DFT results

With r²SCAN+rVV10, we obtain for a free-standing (011) film of 8 cation layers cut from polar orthorhombic (Pca21) ZrO2 (polar axis c, with 3 H2O taken up on each face per 38 Å² cell) (remark: not checked against measurements) a mean bond length of O bound to 3 cations (at the polarization's positive face) of 2.10 Å, a mean Bader charge of O bound to 3 cations (at the polarization's positive face) of -1.31 e, a mean bond length of OH bound to 1 cation (at the polarization's positive face) of 2.11 Å, a mean Bader charge of OH bound to 1 cation (at the polarization's positive face) of -0.70 e, a mean bond length of OH bound to 2 cations (at the polarization's positive face) of 2.20 Å and a mean Bader charge of OH bound to 2 cations (at the polarization's positive face) of -0.72 e.